Computed values

HSE06 on r2SCAN geometries run on InGaZnO4 in the amorphous state, O atom (bonded to 2 In, 1 Ga and 1 Zn; to 1 In, 1 Ga and 1 Zn without the defect; 3.98 Å from the defect) at an O vacancy holding one H (charge +1; as H on metal; the missing O was bonded to 1 In, 1 Ga and 2 Zn; nearest metals Ga at 1.9 Å, In at 2.3 Å, Zn at 2.6 Å, Zn at 3.1 Å and In at 3.6 Å) (remark: such values missed their lab check; a learned potential made the glass; includes a lasting rearrangement of the glass) finished: electric quadrupole coupling constant C_Q of the O-17 nucleus = 2.56 MHz